| compound | symmetry | system | method | remark | result |
|---|---|---|---|---|---|
| pyrophanite (MnO3Ti) | - | ion: Cu, by: interstitial, directions: 1 | a learned potential (on structures that it relaxed and DFT didn't) | - | ML-potential diffusion barrier for interstitial copper along the most favourable path 0.641 eV |
| Cr8O21 | P-1 | - | r2SCAN+U | - | K_0 29 GPa |
| aluminum sulfide (AlS) | R3m | Cl at an interstitial site (Cl_i) | a hydrogen-like model (on r2SCAN+rVV10's band mass) | a hydrogen-like estimate | position of the defect's donor level below E_CBM 0.15 eV; distance of the deepest charge transition level from the closer band edge 0.15 eV |
| Sc5Ge4 | Pnma | (010) surface | r2SCAN+rVV10 | - | WF 4.9 eV |
| barium lanthanum tungsten oxide (Ba8La15WO32) | R-3m | (11-20) face | DFT-r2SCAN | may be polar | surface energy per unit area 0.8 J m-2 |
| yttrium zirconium nitride (Y3Zr5N8) | R-3m | - | DFT-r2SCAN | - | heat of formation -2.0 eV per atom |
| CeGe4Mn2O12 | P4/nbm | - | DFT-r2SCAN | - | atomic volume 12 Å^3/atom |
| barium rhodium silicide (BaRh2Si9) | C2/c | - | DFT-r2SCAN | - | heat of formation -0.4 eV per atom |
| Gd-Ru-Cd compound Gd2RuCd | P4/mmm | - | DFT-r2SCAN | - | volumetric mass density 9.36 g/cm3; formation energy ΔE_cp relative to the most competing phases -29 meV per atom; cohesive energy per atom 4.19 eV per atom; DOS at E_F 0.68 per eV per atom |
| Ag2HgSiSe3S | P1 | - | DFT-r2SCAN | - | volumetric mass density 6.02 g/cm3; formation energy ΔE_cp relative to the most competing phases 23 meV per atom; cohesive energy per atom 3.02 eV per atom |
| niobium nickel arsenide (Nb2NiAs) | P2_1/m | (11-2) face, spin-unpolarized | DFT-r2SCAN | - | surface energy per unit area 1.8 J m-2 |
| Sc2C | P-3m1 | (0001) surface | RPA, on RPBE's structures | - | OH adsorption energy (RPA) -2.77 eV |
| rubidium copper zirconium sulfide (Rb2Cu2ZrS4) | C2/m | - | r2SCAN+rVV10 | - | heat of formation -1.3 eV per atom |
| radium copper bismuth antimonide (RaCu2BiSb) | P4/nmm | (111) face | RPBE | - | E_ads(H) from RPBE 0.17 eV; E_ads(S) from RPBE -0.71 eV; RPBE adsorption energy difference E_ads(H) − E_ads(S) 0.88 eV |
| cubic perovskite F3KZn | - | - | DFT-HSE06 | - | calculated band-gap energy 6.4 eV |
| niobium tungsten boride (NbWB) | Cmcm | (101) face | DFT-r2SCAN | - | surface energy per unit area 3.3 J m-2 |
| LiBaN | Pnma | - | DFT-r2SCAN | - | volumetric mass density 4.72 g/cm3; formation energy ΔE_cp relative to the most competing phases 34 meV per atom; cohesive energy per atom 3.32 eV per atom |
| In2STe2 | Imm2 | - | DFT-HSE06 | - | calculated lowest direct bandgap 1.82 eV; calculated energy gap including spin-orbit interaction 1.63 eV |
| Zr2Tc | Cmcm | (011) surface | DFT-r2SCAN | - | surface energy per unit area 2.0 J m-2 |
| SiTe4Zr | Cmc2_1 | - | vdW-DF3-opt2 | - | atomic volume 29 Å^3/atom |
| Pt-Ag-Bi compound PtAgBi2 | P-3m1 | (02-21) face | DFT-r2SCAN | - | WF 4.2 eV |
| Mn-Sn compound Mn5Sn3 | P6_3/mcm | - | DFT-r2SCAN | - | shear modulus 32 GPa; modulus of elasticity 82 GPa |
| indium telluride (InTe) | P6_3/mmc | - | r2SCAN+rVV10 | - | magnetic moment 0.0 μB/atom |
| calcium gallium nitride (Ca6GaN5) | P6_3/mcm | - | DFT-r2SCAN | - | K_0 79 GPa |
| NaW2O6 | Fm-3m | - | DFT-r2SCAN | - | K_0 246 GPa |
| lithium vanadium molybdenum oxide (LiVMoO6) | Cm | (10-1) face | DFT-r2SCAN | - | surface energy per unit area 0.5 J m-2 |
| titanium oxide (Ti8O) | P-3m1 | - | DFT-r2SCAN | - | atomic volume 16 Å^3/atom |
| Ti2VO5 | Cc | - | r2SCAN+U | - | volumetric mass density 4.40 g/cm3 |
| Gd-Mg-Ir compound Gd2MgIr2 | P4/mbm | - | DFT-r2SCAN | - | magnetic moment 0.0 μB/atom |
| Heusler Co2NbAl | Fm-3m | - | DFT-r2SCAN | - | shear modulus 111 GPa; modulus of elasticity 282 GPa |
| calcium silver phosphide (CaAgP) | P6_3/mmc | - | DFT-r2SCAN | - | shear modulus 38 GPa; modulus of elasticity 96 GPa |
| Ca4As3 | Pbam | - | r2SCAN+rVV10 | - | heat of formation -1.4 eV per atom |